Compound & Method & Remark & Mo-N bond length in the transition state (breaking bond) [angstrom] & ν$_{imag}$ of the transition state (magnitude, slab frozen) [cm-1] & net Bader charge on the adsorbate in the activated complex [e] & ZPVE correction to the forward barrier height [eV] \\
\hline
bond scission in Mo(NH$_{2}$)I$_{3}$* to give MoI$_{3}$* and NH$_{2}$* on a β-Mo$_{2}$N(001) slab terminated by Mo and N atoms & rev-vdW-DF2 & the program warned about an electronic state; further bonds break past the saddle & 2.65 & 149 & -1.18 & -0.05 \\